With r2SCAN, we obtain for CsPtOsO6 (cesium platinum osmium oxide) [Imma] a magnetic moment at the Pt site of 0.12 μ_B and a magnetic moment at the Os site of 0.03 μ_B.